We ran SCAN0 on Ga₄AlSb₅ (space group No. 119) and found that its calculated largest energy gap near the Fermi level is 1.503 eV and its calculated gap between the highest occupied and lowest unoccupied levels is 1.503 eV. Experiment gives Al0.2Ga0.8Sb (alloy, F-43m) a band gap of 0.94 eV (300 K, cast ingot, p-type 8.6e17 to 2.8e18 cm-3, optical).
We ran PBEsol+D3(BJ) on a neutral Cd vacancy (V_{Cd}) in CdIn₂S₂Se₂ (space group No. 5) (35-atom cell) and found that its calculated largest energy gap near the Fermi level is 0.962 eV and its calculated gap between the highest occupied and lowest unoccupied levels is 0.000 eV. Experiment gives undoped CdIn2S2Se2 (phase not stated) a band gap of 1.95 eV (298 K).